[optB88-vdW//rev-vdW-DF2] H transfer to the surface (SiH3CH3* → SiH2CH3* + H*) on the Si-terminated NbSi2(10-12) slab with a preadsorbed F layer of 16.3 atoms nm⁻², 1.53 nm² surface supercell (remark: the same calculation in rev-vdW-DF2 missed its lab check on clean surfaces' barriers; the layer has a lower arrangement that the search missed; the surface itself rearranges; the layer rearranges into a higher form than its reference, and a lower one may exist; may include a further rebuilding of the surface): TS energy vs. gas-phase reactant = 1.24 eV
[LDA] polar Pca2₁ phase of HfO2 with 3.12 cat.% Si and 3.12 cat.% Ce, zero stress, single Hf30SiCeO64 SQS, single domain, axis 1 ∥ long axis, axis 3 ∥ P (fluorite reference) (remark: not checked against measurements): e33 = -1.60 C m⁻², e31 = -1.52 C m⁻², e32 = -1.44 C m⁻², e15 = -0.22 C m⁻², e24 = 0.76 C m⁻²
[r²SCAN on HSE06 geometries] 3C-SiC in F-43m, Al on Si's site next to B on Si's site, 3C polytype, charge -1, spin 1/2, about Cs symmetry, nucleus: B with 4 C at 1.69 to 1.86 Å, part of the defect, 1.69 Å from the atom with the most spin (remark: in a test radical the isotropic part was over 25% off the all-electron value): ¹¹B Fermi contact term A_iso = -20.9 MHz, b(¹¹B) (A∥ = a + 2b) = 2.22 MHz
[HSE06 on r²SCAN geometries] amorphous In-Ga-Zn oxide (In:Ga:Zn = 10:1:1), O atom (of those within 4 Å) whose 1s level changes most at interstitial H (charge -1) (remark: such values missed their lab check; a learned potential made the glass; some sites aren't minima in HSE06; some sites include a lasting rearrangement of the glass; most sites probably have a lower form): average absolute quadrupolar coupling constant C_Q of O-17, 4 sites bonded to 4 In = 2.01 MHz
[r2SCAN] amorphous ternary oxide containing gallium and zinc in a mole ratio of 1 to 5, O atom (bonded to 4 Zn; 3.28 Å from the defect) at interstitial H (charge -1; as a hydroxyl; nearest metals Zn at 2.2 Å, Zn at 2.4 Å, Zn at 2.4 Å, Zn at 2.4 Å and Zn at 2.8 Å) (remark: such values missed their lab check; a learned potential made the glass; it may ionize in a larger cell; metals trap two of the electrons, and in HSE06 such forms are almost never as stable as charge +1; includes a lasting rearrangement of the glass): NQCC C_Q for ¹⁷O = -2.34 MHz, electric field gradient asymmetry parameter = 0.32
[HSE06-D3(BJ)//r²SCAN+rVV10] F-terminated m-HfO2(-111) (18.3 F nm⁻²), ligand transfer F* + Zn(CH3)2 → CH3* + ZnF(CH3), which hands CH3 to a top Hf atom (originally bonded to 5 F and 3 O), surface unit cell of 1.31 nm² (remark: not checked against measurements; the starting site has a lower form; the surface is metastable, as it has a lower form): most strongly bound state energy found, relative to the isolated reactants = -1.08 eV, energy of the separated products relative to the most strongly bound state found = 2.22 eV
[PBEsol + Landauer transport] silver at a coherent Σ3 (111)[1-10] twin boundary in face-centered cubic rhodium, occupying Rh lattice sites, 1.33 solutes per nm² (remark: the same calculation in r2SCAN missed its lab check on pure metals' clean boundaries; may not be converged): excess specific resistance relative to the clean boundary = 0.0539 fΩ m², AR = 0.132 fΩ m², average probability of electron reflection = 22.5 %, ballistic Landauer conductance per unit area = 1.704 ×10¹⁵ S/m²
[r²SCAN+rVV10] amorphous silicon oxycarbide with 9% C and no H (modelled as Si42C10O64), reaction Si-O + HBr → Si-Br + H-O of one molecule with one Si-O bond, at one 1.67 Å bond picked for a low product, with the attacked Si bonded to 4 O, and the leaving O to 2 Si at an angle of 133° to the bond (remark: this method missed its lab check on reaction energies; the glass is a bond-switching model): energy of reaction from the separated gas molecule and glass, negative when energetically favored = -1.04 eV
[RPBE on r²SCAN geometries] TaB2 in No. 191, vanadium diffusing by the vacancy mechanism, on the Ta sublattice, in a pair with one Ta vacancy: local magnetic moment on V in the most stable configuration = 0.65 μ_B
[RPBE ΔSCF on r²SCAN+rVV10 geometries] bare Co(0001), Ge atom (bonded to 4 Co of the surface) of reacted GeCl4 (split into Ge (on Co) and 4 × Cl (on Co)), coverage 1.19 per nm² (remark: its lab check passed, but had no case like this; a 3p hole stands in for the 3d one; other products may be lower): Ge 3d5/2 core-level binding energy relative to EF (calibrated against one experimental peak) = 28.65 eV
[PBEsol ΔSCF on r²SCAN+rVV10 geometries] (0001) face of wurtzite-structure ZnO after hydroxylation, carrying 5.6 OH bridges per nm², surface O atom (bonded to H and Zn, and to Sn of the adsorbate; donating an H bond to O; 0.6 Å above the adsorbate-free surface's top heavy atom) beside the adsorbed product of the step O-H* + Sn(iPr)(NMe2)3 → O-Sn(iPr)(NMe2)2* + HNMe2, adsorbed at a surface density of 0.92 × 10¹⁴ per cm² (remark: its lab check passed, but had no case like this; the slab has an unscreened polarization field; the slab's own field lowers the top's lines by roughly 0.2 eV against the substrate's; the product may have lower forms): EB(O 1s) (adsorbate-free surface E_vac = 0, calibrated to one experimental line) = 534.80 eV, binding energy offset of the oxygen 1s photoemission peak from the substrate's own peak = 1.28 eV
[PBEsol] Fe in Im-3m, cleavage through a sheet of P on Fe sites in the (100) plane, 3.22 P per nm² or 1 per 4 primitive cells of the plane, neutral cell, cut between atomic planes 1.39 Å apart, with P on the relaxed surface after cleaving: Bader charge on P = -0.62 e, shortest P-Fe interatomic distance = 2.307 Å, signed perpendicular distance Δz of P above the outermost atom of the host = -0.15 Å, P site moment, m(P) = 0.02 μ_B
[r2SCAN] Ti in P63/mmc, Ga on Ti's site at the top of the slip by 1/3[-12-10] on (10-10) (remark: this method probably overstates the magnetism): μ(Ga) at the nearest site to the fault plane = 0.01 μ_B, magnetic moment of Ga far from the fault = 0.00 μ_B
[LAK on r²SCAN geometries] amorphous ternary oxide containing indium and zinc in a mole ratio of 2 to 1, In atom (bonded to 6 O; 3.60 Å from the defect) at an O vacancy (charge 0; the missing O was bonded to 2 In and 1 Zn; nearest metals In at 1.5 Å, In at 1.9 Å, Zn at 2.1 Å, Zn at 3.6 Å and In at 3.6 Å) (remark: such values missed their lab check, which had only other elements; a learned potential made the glass; includes a lasting rearrangement of the glass): C_Q (e²qQ/h) of ¹¹⁵In = 169 MHz
[HSEsol] sinoite (Si2N2O), pair made of an oxygen antisite on the nitrogen site and an aluminum-on-silicon substitution, lowest formation energy configuration for each q (remark: one charge would lose its carrier to a band; not checked against measurements): charge-state transition level (0/+1) referenced to the VBM = 0.00 eV, pressure coefficient of the (+1/0) transition level relative to the valence band maximum = 13 meV/GPa, d(EC − ET)/dp, +1/0 level = 46 meV/GPa
[optB86b-vdW on r²SCAN geometries] Ti2AlC in P63/mmc, Cr migration by the vacancy mechanism, on Al's site, paired with a vacancy of Al (remark: not checked against measurements): vacancy–solute binding energy, positive for attraction = 0.06 eV
[transition-state theory on r²SCAN+rVV10] otherwise H-terminated Si(001)-(2×1) with rebonded SB steps, reaction SbH3(g) → SbH2* + H* (dissociative adsorption) at the two atoms of the upper terrace's last dimer (bare Si and bare Si), surface cell area 4.73 nm² (remark: this method missed its lab check on barriers; a barrierless path may exist; a lower path may exist): base-10 logarithm of the rate constant (s⁻¹) at 800 °C, with the adsorbed state as the initial state = 12.2
[a mean-field microkinetic model on r²SCAN+rVV10//rev-vdW-DF2 (worse than guessing on published processes)] thermal ALD of TiAl on Al-terminated γ-TiAl(110) from TiI4, then Al(N(CH3)2)3, then H2, doses: 10 Pa for 2 s then 100 Pa for 10 s then 100 Pa for 10 s, with 5 s purges (remark: this model missed its lab check; saturation is unsure, as dense layers rebuild the surface; the slab's lower magnetic state isn't used; no growth of TiAl, with solid TiC favoured; that may be false, as this functional puts deposition too far uphill): net per-cycle Al growth at 400 °C = -0.051 atoms/nm², net per-cycle Ti growth at 400 °C = -0.051 atoms/nm²
[PBE0-D3(BJ)//ωB97X-D3(BJ)] gas-phase dissociative electron attachment e⁻ + Ge(NH2)(dmamp) → Ge(dmamp) + NH2⁻, dmamp: 1-dimethylamino-2-methyl-2-propoxo (remark: not checked against measurements): thermochemical onset at 0 K = 2.83 eV
[r2SCAN] a-In–Ga–Zn–O with cation ratio In:Ga:Zn = 1:4:1, O atom (bonded to 3 Ga; 2.55 Å from the defect) at interstitial H (charge -1; as H on metal; nearest metals Zn at 1.6 Å, Ga at 1.8 Å, Ga at 2.4 Å, Ga at 2.8 Å and Ga at 2.9 Å) (remark: not checked against measurements; a learned potential made the glass; usually not the lowest form at this charge; includes a lasting rearrangement of the glass; without the cell's charged background, about 0.2 eV higher per unit of positive charge; with the core hole its sign may differ): initial-state O 1s core-level shift (CLS) from the mean O binding energy in the defect-free film = 0.40 eV, initial-state ΔBE(O 1s) vs. the same atom without the defect = 0.10 eV
[r²SCAN + SOC] Nb7B4C4 in No. 71, r2SCAN-relaxed structure, a < b < c: ballistic conductance per unit area across the (001) plane = 0.154 ×10¹⁵ S/m², ballistic conductance per unit area across the (100) plane = 0.471 ×10¹⁵ S/m², ballistic conductance per unit area across the (010) plane = 0.415 ×10¹⁵ S/m², ballistic conductance per unit area across the (110) plane = 0.426 ×10¹⁵ S/m², ballistic conductance per unit area across the (101) plane = 0.469 ×10¹⁵ S/m², ballistic conductance per unit area across the (011) plane = 0.414 ×10¹⁵ S/m²
[HSE06] cubic BAs in No. 216, titanium-on-boron substitution, N↑ − N↓ equivalent to 1 μB at q = 0 and 2 μB at q = -1: configuration-coordinate difference ΔQ between the q = 0 and q = -1 equilibrium geometries = 0.57 amu^½ Å, ΔR_max between charge states 0 and -1 = 0.02 Å
[LC-ωPBE-D3(BJ)/SMD//B3LYP-D4] neutral aqueous hydrolysis of Si(OSiH3)F2–OSiH3 (a cluster mimicking SiO2) at the Si–O bond, associative path, 1 extra explicit water, pure water (remark: this method missed its lab check; the change with temperature is unreliable): lg(k/s⁻¹) per bond from Eyring theory in pure H2O at 80 °C = 0.8, lg(k/s⁻¹) per bond from Eyring theory in pure H2O at 160 °C = 1.4
[r2SCAN] amorphous ternary oxide containing indium and gallium in a mole ratio of 1 to 5, O atom (bonded to 1 In and 3 Ga; 3.20 Å from the defect) at interstitial H (charge +1; as a hydroxyl; nearest metals Ga at 2.5 Å, In at 2.6 Å, Ga at 2.6 Å, Ga at 2.7 Å and In at 2.8 Å) (remark: such values missed their lab check; a learned potential made the glass): NQCC C_Q for ¹⁷O = 5.25 MHz, electric field gradient asymmetry parameter = 0.11
[DD-r²SCAN] corundum (Al2O3), tellurium-on-oxygen substitution, net magnetization 1 μB (q = +3), 0 μB (q = +2), metastable geometry for q = +2 (remark: one charge is never the lowest (negative U)): configuration-coordinate difference ΔQ between the q = +3 and q = +2 equilibrium geometries = 3.24 amu^½ Å, ΔR_max between charge states +3 and +2 = 0.24 Å
[B3LYP-D4/C-PCM] OH⁻ cleavage TS of the Mo-O bond of the MoO3 cluster model MoO2(OH)-OMoO2OH in aqueous solution, 4 further explicit waters, etchant at 1 mol/L, hydrolysis; at this point: Mo-O breaks: r(Mo–O_leaving) = 2.997 Å, magnitude of the imaginary vibrational frequency = 56 cm^-1
[r²SCAN ΔSCF] amorphous Ga2O3, Ga atom (with a share of the trapped electrons; neighbours O at 1.88, 1.90 and 1.94 Å; nearest metal Ga at 2.37 Å; 1.02 Å from the defect) at an O vacancy with one H 3.0 Å away (charge -1; as H on metal; the missing O was bonded to 3 Ga; the metals nearest to the vacant site are Ga at 1.0 Å, Ga at 1.8 Å, Ga at 2.5 Å, Ga at 3.0 Å and Ga at 3.2 Å) (remark: not checked against measurements; a learned potential made the glass; metals trap two of the electrons; includes a lasting rearrangement of the glass; without the cell's charged background, about 0.2 eV higher per unit of positive charge): ΔBE(Ga 2p) relative to the Ga mean in the defect-free film = -0.48 eV
[ωB97X-D3(BJ)] gaseous Co(CF3)(CO)4⁻, doublet, anion of: tetracarbonyl(trifluoromethyl)cobalt: zero-point energy = 1.192 eV
[PBEsol on r²SCAN geometries] HfN in No. 225, bismuth-on-hafnium substitution (remark: not checked against measurements): defect formation energy of dissolved Bi, chemical potentials fixed by bulk Bi and bulk Hf = 7.70 eV
[transition-state theory with Eckart tunneling on r²SCAN-D4//ωB97X-D3(BJ)] the gas-phase protolysis TaBr5 + PH3 → Ta(PH2)Br4 + HBr (remark: the same calculation in ωB97M-V missed its lab check on rates): base-10 logarithm of the limiting high-pressure rate constant k∞ in cm³ molecule⁻¹ s⁻¹ at 100 °C = -25.4, base-10 logarithm of the limiting high-pressure rate constant k∞ in cm³ molecule⁻¹ s⁻¹ at 200 °C = -22.9, base-10 logarithm of the limiting high-pressure rate constant k∞ in cm³ molecule⁻¹ s⁻¹ at 300 °C = -21.2, base-10 logarithm of the limiting high-pressure rate constant k∞ in cm³ molecule⁻¹ s⁻¹ at 400 °C = -20.0
[ωB97X-D3(BJ)] vapor-phase ligand metathesis of Pt(CH3)F5 with Al(CH3)3 giving Pt(CH3)2F4 and Al(CH3)2F (remark: a species has a lower, rearranged form; a species is a high-lying triplet, not what would really form): entropy change from separated reactants to the triplet-path TS at 298 K and 1 bar = -138.3 J/(mol K), ΔZPE‡ relative to separated reactants (triplet path) = -1.0 kJ/mol
[HSE06] O interstitial at SiO2/polar Al0.25Ga0.75N interfaces, 0.5 Å into the amorphous SiO2 from interface 2, the N face, (000-1), of Al0.25Ga0.75N against SiO2, bonded to 1 Ga + 1 Si at charge +2, bonded to 1 Ga + 1 Si at charge -2 (remark: one site in one model; its depth differs with its charge): total spin moment in charge state -2 = 0.00 μ_B, shortest bond length of the O atom, to Si, charge state -2 = 1.615 Å, partial charge of the oxygen atom from intrinsic atomic orbitals, charge state -2 = -0.89 e